Simulation summary

r2SCAN run on V6InGa (space group P4/mmm) finished: G = 63 GPa, Young's modulus = 164 GPa
r2SCAN run on AlIn2N2 (space group Pm, No. 6) finished: formation energy per atom = -0.64 eV per atom
r2SCAN+DMFT at 600 K with a fixed double counting run on ScZr2NbFe8 (space group P3m1) finished: magnetic-ion share of the DMFT DOS at the gap edge where that share is smaller (0 if gapless or if a wide band sets the gap) = 0.00 %
r2SCAN+U, by a search for non-collinear orders run on TaOsCu2O6 (space group R-3, No. 148) finished: net magnetisation with non-collinear spins allowed = 0.00 μB per formula unit
r2SCAN run on Pt8Pd9Fe9 (space group P4/m, No. 83) finished: net magnetization = 1.35 μB per atom
r2SCAN+U run on V2Ti2O7 (space group C2/m, No. 12) finished: computed minimum direct band gap = 1.51 eV
r2SCAN+U+rVV10 run on Pd2NiF6 (space group Pbca, No. 61) finished: mean atomic volume = 11.6 Å³/atom
r2SCAN+rVV10 run on Bi5Ga3 (space group P3m1, No. 156) finished: density = 7.99 g/cm³, energy above the convex hull of competing phases = 13 meV atom⁻¹, atomisation energy per atom = 2.72 eV per atom, electronic DOS g(E_F) = 0.12 per eV per atom
r2SCAN run on Mo3AlO6 (space group Pna21, No. 33) finished: formation energy per atom = -2.13 eV per atom
r2SCAN run on Al2CoSi (space group C2/m, No. 12) finished: mean atomic volume = 13.3 Å³/atom
r2SCAN run on Hf8C2N3(22-1) surface (space group C2/m, No. 12) finished: specific surface energy = 2.27 J m⁻²
r2SCAN run on Sn2CuFe7Ti4Ge2 (space group Cmm2, No. 35) finished: density = 7.90 g/cm³, atomisation energy per atom = 4.52 eV per atom, electronic DOS g(E_F) = 0.45 per eV per atom
r2SCAN+rVV10 run on RuLaF7 (space group P-1, No. 2) (remark: the magnetic order is undecided) finished: net magnetization = 0.00 μB per atom
r2SCAN+rVV10 run on ZnRuF7 (space group C2221) finished: density = 4.52 g/cm³, energy above the convex hull of competing phases = -13 meV atom⁻¹, atomisation energy per atom = 3.80 eV per atom
r2SCAN run on Ti8Si (space group Fmmm, No. 69) finished: formation energy per atom = -0.20 eV per atom
r2SCAN run on Sn2Al3Nb15 (space group R-3, No. 148) finished: compression modulus = 166 GPa
r2SCAN+DMFT at 600 K with a fixed double counting, paramagnetic run on Ga2Cr2C (space group P63/mmc, No. 194), double counting: fixed, bands: r2scan, kelvin: 600 finished: computed paramagnetic-phase band gap from dynamical mean-field theory = 0.0 eV, mass enhancement m*/m from DFT+DMFT = 1.32, Sommerfeld parameter γ per f.u. in dynamical mean-field theory (DMFT) = 9.6 mJ/(mol K²), largest long-time local moment (z component, paramagnetic DMFT) = 0.29 μB, largest instantaneous local magnetic moment along one axis from DMFT = 1.95 μB
r2SCAN run on WSc2N4 (space group Pmma, No. 51) finished: computed electronic band gap = 0.91 eV
r2SCAN run on tetragonal pentavanadium trisilicide(101) surface finished: specific surface energy = 2.45 J m⁻²
r2SCAN run on BaZnSnSe4 (space group Cc) finished: net magnetization = 0.00 μB per atom
r2SCAN+rVV10 run on Sr3As4O12Br2 (space group R-3, No. 148) finished: formation energy per atom = -2.04 eV per atom
HSE06 run on potassium hexafluoroniobate(V) (space group Fm-3m, No. 225) finished: HSE06 bulk modulus = 15 GPa, shear modulus (HSE06) = 5 GPa, E (HSE06) = 14 GPa
r2SCAN run on CuPtFeCrW4 (space group P4/nmm, No. 129) finished: mean atomic volume = 14.6 Å³/atom
PBEsol run on V2Pd7Te2 (space group Amm2) finished: mean atomic volume = 16.9 Å³/atom
r2SCAN+rVV10 run on AgAuS (space group P21/m) finished: compression modulus = 42 GPa
r2SCAN+rVV10 run on Au2MoO6C (space group P42/nnm, No. 134) finished: net magnetization = 0.00 μB per atom
PBEsol run on Cr2Ru3Al (space group P-3m1), (0001) surface finished: specific surface energy = 2.87 J m⁻²
r2SCAN run on γ-calcium orthosilicate(100) surface finished: IP = 4.55 eV
r2SCAN run on silicon(IV) oxide (space group Ibam, No. 72) finished: computed electronic band gap = 6.44 eV [lab value: SiO2 (phase not stated): band gap = 9.0 eV (300 K)]
r2SCAN+rVV10 run on Ga3SbAs2 (space group P42/mmc, No. 131) finished: density = 5.41 g/cm³, energy above the convex hull of competing phases = 195 meV atom⁻¹, atomisation energy per atom = 3.17 eV per atom, electronic DOS g(E_F) = 0.22 per eV per atom
r2SCAN+U run on Sc6FeCu5O13 (space group P-6m2, No. 187) finished: G = 48 GPa, Young's modulus = 132 GPa
HSE06 run on Fe4Sm2Ba2O11 (space group P4/mmm, No. 123) (remark: 4f levels left out) finished: computed minimum direct band gap = 3.14 eV